Simulation summary

compound	method	remark	result
P6₃/mmc CrSb(101̄0)/I4/mcm KN₃(112) interface	r2SCAN+rVV10	this method failed a lab check: work of separation	work of separation per unit area 0.56 J/m²
In0.9375Al0.0625As/In0.625Ga0.375As0.4375Sb0.5625 on InAs(001)	HSE06 + spin-orbit coupling	-	conduction band discontinuity ΔEc (positive if higher in In₀.₆₂₅Ga₀.₃₇₅As₀.₄₃₇₅Sb₀.₅₆₂₅) 0.297 eV; valence band discontinuity ΔEv (positive if higher in In₀.₉₃₇₅Al₀.₀₆₂₅As) -0.496 eV; theoretical bandgap of In₀.₉₃₇₅Al₀.₀₆₂₅As 0.394 eV; theoretical bandgap of In₀.₆₂₅Ga₀.₃₇₅As₀.₄₃₇₅Sb₀.₅₆₂₅ 0.195 eV